Simulation summary

We ran RPBE//r²SCAN+rVV10 on the reaction Si-H* + GaMe3 → Si-GaMe2* + CH4 (ligand exchange on a hydrogen-ended surface) on Si(111) slab whose topmost Si atoms each carry one H (1.15 nm² supercell) (remark: not checked against measurements) and found that its E<sub>act</sub> (adsorbed reactants → TS) is 1.40 eV, its relative energy of the TS (separated reactants = 0) is 1.59 eV, its activation barrier for the reverse reaction, starting from the adsorbed products is 1.96 eV and its overall energy barrier including desorption (largest rise from any state to a subsequent one) is 1.59 eV.

We ran ωB97M-V//r²SCAN+rVV10 on the etch step (*O)2Si(OH)2 + HF(g) + H2O(g) → (*O)2SiF(OH) + H2O(g) + H2O(g) (HF replacing OH, with H2O as the proton's relay) on amorphous SiO<sub>2</sub> with a surface OH concentration of 4.1 × 10¹⁴ cm⁻² (one Si at the site coordinated before the step to O at 1.60, 1.63, 1.64 and 1.64 Å, 1.45 nm² simulation cell) (remark: r2SCAN+rVV10 missed its lab check on barriers; one patch of a glass that a learned potential made; one site of one small amorphous model; the surface is metastable, as it has a lower form) and found that its E(TS) − E(adsorbed state) is 0.66 eV, its transition-state energy vs. reactants at infinite separation is -0.62 eV, its reverse activation barrier relative to the adsorbed products is 0.48 eV and its overall barrier including desorption (largest rise from any state to a later one) is 1.04 eV.

We ran RPBE//r²SCAN+rVV10 on the reaction HfCl4 → HfCl3* + Cl* (dissociative adsorption) on clean (0001) face of β-Si<sub>3</sub>N<sub>4</sub> (1.50 nm² surface cell) (remark: r2SCAN+rVV10 missed its lab check on barriers; a higher saddle may lie on the way; other bonds change too; the saddle covers only a later part of the step) and found that its E<sub>a</sub> from the start of the path is 1.51 eV, its saddle-point energy relative to the separated reactants is -1.33 eV and its ΔE‡_rev is 2.14 eV.

We ran rev-vdW-DF2//r²SCAN+rVV10 on the reaction AlCH3(g) + H* → AlH(CH3)* (insertion in a surface bond) at a surface C atom on H-covered (000-1) face of 4H-SiC (0.98 nm² surface cell) (remark: not checked against measurements) and found that its barrier height referenced to the adsorbed state is 1.68 eV, its saddle-point energy relative to the separated reactants is 1.43 eV, its ΔE‡_rev is 3.00 eV and its overall reaction barrier, maximum energy rise from any state to a subsequent state is 1.68 eV.

When the reaction OH* + iPrOH → OiPr* + H2O (iPrOH = isopropanol) on a-HfO<sub>2</sub> with an OH site density of 6.7 sites/nm² (1.19 nm² supercell) is calculated with ωB97M-V//r²SCAN+rVV10 (remark: r2SCAN+rVV10 missed its lab check on barriers; one patch of a glass that a learned potential made), the surface reaction barrier starting from the adsorbed state is 0.72 eV and the E<sub>TS</sub> − E(separated reactants) is -0.60 eV.

We ran optB88-vdW//r²SCAN+rVV10 on the reaction thiophene → C4H4S* (with its ring open) on pristine Ru(0001) (1.01 nm² supercell) (remark: r2SCAN+rVV10 missed its lab check on barriers) and found that its surface reaction barrier starting from the adsorbed state is 0.25 eV and its E<sub>TS</sub> − E(separated reactants) is -2.19 eV.

When the reaction SiHCl3(g) + H* → SiHCl2* + HCl(g) (exchange with a surface group; the two bonds swap partners) at a surface Ge atom next to Ge on H-covered Si(001)-2×1 (2.36 nm² cell) is calculated with r²SCAN+rVV10 (remark: not checked against measurements), the barrier height referenced to the adsorbed state is 1.80 eV, the saddle-point energy relative to the separated reactants is 1.51 eV, the E<sub>a</sub>,rev (from adsorbed products) is 1.19 eV and the overall energy barrier including desorption (largest rise from any state to a later one) is 1.80 eV.